DFT results

formula & space group & functional & average volume per atom [Å³/atom] \\
\hline
triclinic I2Cl & P1 & HSE06+D3(BJ) & 37.7 \\